First-principles data

In experiments on As2S3 (P21/c), the formation enthalpy is -96.2 kJ/mol (orpiment, 298.15 K). With r2SCAN+D4, we obtain for orpiment (As2S3) (P21/c) a formation energy of -0.17 eV/atom.